Σ37 (743)[-111] symmetric tilt grain boundary in bcc Ta
functional: DFT (r2SCAN)
remark: may include another fault beside the boundary; may depend on the cell's size
minimum Ta-Ta internuclear distance: 2.73 Å